Simulation summary

r2SCAN+rVV10 predicts that polar orthorhombic (Pca21) HfO2 with Bi on 12.5% of the cation sites and compensating vacancies on 3.12% of the O sites (stress-free, one quasi-random Hf28Bi4O62 cell) has a mean Born effective charge of Bi of 4.53 e, a mean Born effective charge of Hf of 5.23 e and a mean Born effective charge of O of -2.65 e.